Crystal, Case, Method, Remark, Quadrupole coupling C_Q of ¹¹⁵In [MHz], Field-gradient asymmetry η
a-InGaZnO₄ at a low density of 5.53 g/cm³, "In atom (neighbours O at 2.08, 2.15, 2.17, 2.22, 2.31 and 2.32 Å; nearest metal Zn at 3.23 Å; 2.85 Å from the defect) at interstitial H (charge +1; as a hydroxyl; nearest metals Zn at 2.6 Å, In at 2.7 Å, In at 2.8 Å, Ga at 3.2 Å and Ga at 3.2 Å)", DFT (r2SCAN), "such values missed their lab check, which had only other elements; a learned potential made the glass; includes a lasting rearrangement of the glass", -244, 0.85